Computed values

| Compound | Symmetry | Case | Theory | Result |
|---|---|---|---|---|
| Pd$_7$Te$_3$ | C2/m, #12 | - | r2SCAN | bulk modulus 109 GPa |
| Nb$_3$N$_2$ | R$\bar{3}$c, #167 | - | HSE06 | net magnetic moment 0.00 μB/atom |
| Sr$_2$Li$_3$Ge$_5$ (021) surface | Ibam, #72 | - | r2SCAN | work function 3.35 eV |
| Bi$_8$La$_{10}$O$_{27}$ | P1, #1 | - | r2SCAN | net magnetic moment 0.00 μB/atom |
| Cd3O2(SO4) | P-1 | - | HSE06 | theoretical band gap 3.16 eV |
| ScHf5N6 | C2/m | interstitial He | r2SCAN | change of the cell's net moment with one He atom added 0.00 μB |
| SnTi$_{12}$Sb$_3$ (013) surface | Pmmm, #47 | - | r2SCAN | surface energy 1.66 J/m2 |
| CuAg$_2$PSe$_4$ | I$\bar{4}$, #82 | aluminum at an interstitial site ($\mathrm{Al_{i}}$) | the study of a defect (r2SCAN, against HSE06's band edges) | defect's formation energy in mid-gap, under the growth that favours it 3.19 eV; interstitial's formation energy in mid-gap, from its element 0.65 eV |
| GeCl$_2$F$_2$ | C2/c, #15 | - | r2SCAN+rVV10 | volume 22.0 Å³/atom |
| Sm2Rh3Ga | R-3m | - | r2SCAN | density 10.35 g/cm³; energy above competing phases -37 meV/atom; states at Fermi level 0.40 per eV per atom |
| Mo$_2$WO$_6$ | P4$_2$/mnm, #136 | - | r2SCAN+U+rVV10 | formation energy -2.12 eV/atom |
| VSbO$_5$ | C2/c, #15 | - | r2SCANh | net magnetic moment 0.00 μB/atom |